compound; space group; case; theory; remark; result
the product complex of the gas-phase protolysis CoCp(CO)2 + HCl → CoCl(CO)2 + CpH; -; singlet; ωB97X-D3(BJ); -; "Co–C distance (bond broken in the reaction) 2.02 Å; Mayer bond order of the Co–C bond broken in the reaction 2.50; H–Cl distance (bond broken in the reaction) 2.62 Å; Mayer bond order of the H–Cl bond broken in the reaction 0.03; d(Co–Cl) for the bond formed by the reaction 2.27 Å; Co-Cl Mayer bond order (bond formed by the reaction) 0.82"
amorphous Ga2O3; -; "O atom (neighbours Ga at 1.87 Å (which has 5 O), Ga at 1.88 Å (4 O), Ga at 1.94 Å (5 O); 2.79 Å from the defect) at an O vacancy holding one H (charge +1; as H on metal; the missing O was bonded to 3 Ga; nearest metals Ga at 1.8 Å, Ga at 2.0 Å, Ga at 2.3 Å, Ga at 3.1 Å and Ga at 3.2 Å)"; DFT (r2SCAN); "not checked against measurements; a learned potential made the glass; without the cell's charged background, about 0.2 eV higher per unit of positive charge; with the core hole its sign may differ"; "initial-state O 1s core-level binding energy shift relative to the O average in the defect-free film 0.64 eV; initial-state O 1s core-level binding energy shift relative to the same atom in the defect-free structure 0.68 eV"
gas-phase dissociative ionization e⁻ + WCp(CO)(NO) → W(CO)(NO) + Cp⁺ + 2 e⁻; -; -; B2GP-PLYP-D3(BJ)//ωB97X-D3(BJ); "not checked against measurements; the double hybrid and the other functionals disagree; a ground state's spin is unsure; spin-contaminated"; thermochemical reaction threshold ΔE(0 K) 14.14 eV
gas-phase reaction Mg(EtCp)2 + H2O → Mg(EtCp)(OH) + EtCpH; -; -; r2SCAN-D4//PBE0-D3(BJ); "not checked against measurements; the saddle lies below the separated products; the barrier from the reactants' complex may be much higher"; single-step enthalpy of the transition state relative to separated reactants at 298 K -1.7 kJ mol⁻¹
w-aluminum nitride; -; W_Al; DFT (r2SCAN); the spin is unsure; "number of unpaired spins in charge state +3 0.0; number of unpaired spins in charge state +2 1; number of unpaired spins in charge state +1 2; number of unpaired spins in charge state -1 0.0; number of unpaired spins in charge state -2 5; m_loc(W), q = +2, PAW-sphere projection 0.77 μB"
tetragonal germanium dioxide; -; (V_Ge–F_O) defect complex, lowest formation energy configuration for each q; DD-r2SCAN; not checked against measurements; "Ω_rel for q = -2 with E_F at the valence-band maximum 6.0 Å³; relaxation volume for q = -2, E_F at the CBM -10.7 Å³"
borophosphosilicate glass with three B and two P to 14 Si (modelled as Si28B6P4O75); -; one CO2 molecule, at one cell's bottleneck, in a ring of 5 Si, 1 B, 1 P and 7 O atoms, centred 2.19 Å from the nearest atom of the undisturbed glass, closest contact O to B 2.41 Å, at the transition state; r2SCAN+rVV10; the glass is a bond-switching model; "highest harmonic normal-mode frequency of the gas species with the glass network fixed 2410 cm^-1; 2nd largest harmonic wavenumber of the guest species with the host immobilized 1350 cm^-1; ω_harm of the guest (3rd highest mode, fixed host) 630 cm^-1; 4th highest harmonic vibrational wavenumber of the guest in the rigid glass 630 cm^-1; 5th highest harmonic vibrational wavenumber of the guest in the rigid glass 260 cm^-1; 6th highest harmonic vibrational wavenumber of the guest in the rigid glass 190 cm^-1"
InSb; F-43m; intrinsic stacking fault on (111), under 3% tensile strain along the plane's normal, counting the work against that constant stress; HSE06 on r2SCAN geometries; "not checked against measurements; the cell has little or no gap"; planar fault energy 25.8 mJ/m²
amorphous HfO2 surface bearing 6.7 OH groups per nm²; -; "reaction [C5H7O2]* + Hf(MeCp)2Me(OMe) → Me* + [C5H7O2]Hf(MeCp)2(OMe)* (Hf(MeCp)2Me(OMe) = methoxo(methyl)bis(methylcyclopentadienyl)hafnium) at a full inhibitor layer of acetylacetone (enol) (bound by Hacac + OH* → C5H7O2* + H2O; 3.3 per nm²), less one molecule per cell,, supercell area 1.19 nm², p_gas = 10 Pa"; transition-state theory on ωB97M-V//r2SCAN+rVV10; "not checked against measurements; a product has no bond to the surface, and might desorb; one patch of a glass that a learned potential made; the product can fall back, so it assumes a further step that takes 1 s; with estimated vibrations"; "common logarithm of the net per-site reaction rate in s⁻¹ at 150 °C, competition from other reactions ignored -23.2; common logarithm of the net per-site reaction rate in s⁻¹ at 250 °C, competition from other reactions ignored -20.1; common logarithm of the net per-site reaction rate in s⁻¹ at 350 °C, competition from other reactions ignored -19.5"
wurtzite AlN doped with 33.3% In on the cation sites; -; (0001) film, -3% epitaxial strain, one Al32In16N48 SQS supercell; DFT (r2SCAN); not checked against measurements; c-axis longitudinal acoustic velocity with piezoelectric stiffening 8.93 km/s
B-tantalum pentoxide; -; Mo_i, best-case growth conditions for incorporation, μ_Mo = 0 eV with the elemental standard state as zero; r2SCAN with HSE06 band edges; "a lower state may be missing; an unsure finite-size correction; not checked against measurements"; "E_f(q = +6, E_F = E_VBM) -15.20 eV; E_f(q = +5, E_F = E_VBM) -13.20 eV; E_f(q = +4, E_F = E_VBM) -10.88 eV; energy of defect formation with the Fermi level at the gap centre -1.40 eV"
a-InGaZnO (In:Ga:Zn = 2:2:1); -; "Zn atom (neighbours O at 1.98, 1.99 and 2.23 Å; H at 1.65 Å; nearest metal Ga at 3.10 Å; 1.65 Å from the defect) at interstitial H (charge -1; as H on metal; nearest metals Zn at 1.6 Å, In at 2.0 Å, In at 3.3 Å, Ga at 3.4 Å and In at 3.6 Å)"; HSE06 on r2SCAN geometries; "such values missed their lab check; a learned potential made the glass; usually not the lowest form at this charge; includes a lasting rearrangement of the glass; the sign means little, as η is near 1"; "zinc-67 quadrupolar coupling C_Q 16.8 MHz; EFG asymmetry parameter η 0.99"
CO adsorbed on Ir(111) precovered with 5.8 O per nm²; -; 1.03 nm² cell; r2SCAN+rVV10//rev-vdW-DF2; the same calculation in rev-vdW-DF2 missed its lab check on clean surfaces; "chemisorption or physisorption energy (negative if bound) -2.36 eV; weakening of adsorption relative to the clean surface (positive if weaker) 0.06 eV"
abstraction reaction TaF5 + SiH3 → TaF4 + SiH3F in the gas phase; -; -; ωB97X-D3(BJ); -; "newly formed Si–F bond distance in product 2 1.61 Å; Mayer bond order (MBO) of the newly formed Si–F bond in the second product 1.06; Hirshfeld (stockholder) charge on the second product's Si atom 0.43 e"
ZnMe2 adsorbed on bare NiSi(010), in the setting Pnma, whose b is the shortest axis; -; coverage 0.89 per nm², reacted: split into ZnCH3 (on Ni and Si) and CH3 (on Si), 1 Zn-C bond opened; r2SCAN+rVV10; "not checked against measurements; the thin slab distorts; the surface is metastable, as it has a lower form; other products may be lower"; energy change on reactive adsorption of the gas-phase molecule (negative if exothermic) -2.68 eV
Zn and Ti co-doped wurtzite GaN (16.7% and 16.7% of cation sites, respectively); -; (0001) film, +2% epitaxial strain, one Ga32Zn8Ti8N48 SQS supercell; DFT (r2SCAN); not checked against measurements; c-axis longitudinal acoustic velocity with piezoelectric stiffening 7.25 km/s